Computed values

With HSE06 hybrid DFT, we obtain for Ba3Y2Cu2PtO10 [C2/m] a theoretical least direct gap of 3.54 eV, a density of 6.90 g/cm³ and an energy above competing phases of -8 meV/atom. Calculations on ZnIn2SnSb4 [I-42m] with r2SCAN+rVV10 yield a formation energy of -0.14 eV per atom. With r2SCAN+U, we obtain for BaDy2NiO5 [Immm] (remark: 4f moments left out) a net magnetic moment of 0.00 μB per atom. Calculations on Ca2Au4Ga3 [Cmce] with r2SCAN meta-GGA yield a formation energy of -0.61 eV per atom. Calculations on KGe2V3O9 [P63/mmc] with r2SCAN+DMFT at 600 K, paramagnetic yield a largest instantaneous local moment along one axis by DMFT of 2.13 μB, a paramagnet's largest lasting local moment along one axis by DMFT of 1.93 μB and a gap of the paramagnet by DMFT of 1.27 eV. With r2SCAN meta-GGA, we obtain for Ca2BeN2 [I4/mmm] a bulk modulus of 93 GPa. Calculations on ilmenite NiTiO3 with r2SCAN+DMFT at 600 K with a fixed double counting yield a magnetic ions' share of the states at the poorer edge of the gap by DMFT, taken as 0 if there is no gap or a wide band sets it of 22 %. With AFQMC on cohesion (with the RPA's size correction), we obtain for BaB2S4 [Cc] a cohesive energy by AFQMC of 4.90 eV per atom and a share of the cohesive energy that comes from correlation of 33 %. Calculations on gamma-Ni2SiO4 with spin-polarised G0W0@HSE06 (with r2SCAN+U's spin-orbit coupling added) yield a splitting of the conduction edge between the spins by G0W0 from HSE06 with spin-orbit coupling of 0.00 eV, a band gap by G0W0 from HSE06 with spin-orbit coupling of 6.45 eV and a margin from the conduction edge up to the lowest empty d level by G0W0 from HSE06 with spin-orbit coupling of 0.00 eV. Calculations on HfWN2 [P4/mmm] with r2SCAN meta-GGA (remark: the magnetic order is undecided) yield a largest atomic moment of 0.26 μB, a magnetisation of 0.00 T, a size of the spin polarisation at Fermi level of 0.00 % and a lead of parallel spins over the best other order of -1 meV per magnetic atom. With AMSET (on r2SCAN's bands), we obtain for ordered Hg0.2Cd0.8S [R3m] a mobility of electrons in the cell of 266.7 cm²/(V s) and a mobility of holes in the cell of 10.1 cm²/(V s). Calculations on HfCo2B2 [I4/mmm] (compare: mixture) with RPBE yield a volume in RPBE of 10.38 Å³ per atom and a formation energy in RPBE of -0.648 eV per atom. With r2SCAN+U, we obtain for LaCu3Fe4O12 [Im-3] a formation energy of -1.57 eV per atom. With r2SCAN meta-GGA, we obtain for Ti3ZnO(011) surface [Cmcm] a surface energy of 2.08 J/m². Calculations on Ti6N5 [C2/m] with r2SCAN meta-GGA yield a bulk modulus of 247 GPa. Calculations on NH4CaCl3 [Pmc21] with r2SCAN meta-GGA yield a formation energy of -1.36 eV per atom. Calculations on HfTaNb14(110) surface [Cmmm] with r2SCAN meta-GGA yield a surface energy of 2.48 J/m². With r2SCAN meta-GGA, we obtain for Ag2CuPO4 [P1] a density of 6.10 g/cm³, an energy above competing phases of 67 meV/atom and a cohesive energy of 4.30 eV/atom. With PBEsol+Gutzwiller, we obtain for Ti4GeN3 [P63/mmc] (bands: pbesol) a mass enhancement by the Gutzwiller approximation of 1.07, an electronic heat capacity coefficient γ by the Gutzwiller approximation, per formula unit of 10.2 mJ/(mol K²) and a root-mean-square local moment along one axis by the Gutzwiller approximation, on the most magnetic site of 1.523 μB. With r2SCAN meta-GGA, we obtain for CuAu-I-type MnPt a largest atomic moment of 4.04 μB, a magnetisation of 0.00 T, a size of the spin polarisation at Fermi level of 0.00 % and a lead of parallel spins over the best other order of -185 meV per magnetic atom. As measured, it has an ordered moment of 4.3 μB (tetragonal, for Mn, 290 K). Calculations on OsVTe3 [P21/m] with r2SCAN+rVV10 yield a formation energy of -0.09 eV per atom. With r2SCAN+rVV10, we obtain for Rb3Hg4Bi2 [C2/m] an excess of the states just below the Fermi level over those just above of -10.4 % and a density of states on the side that has fewer of 0.10 per eV per atom. With r2SCAN+U, we obtain for MgV6O5F19 [P1] (remark: not an altermagnet) a spin polarisation of a current along its best direction of 0.00 %, a largest altermagnetic splitting of 0.00 eV and a mean altermagnetic splitting of 0.000 eV. With HSE06 hybrid DFT, we obtain for Er2OS2 [P21/c] (remark: 4f levels left out) a theoretical least direct gap of 3.73 eV.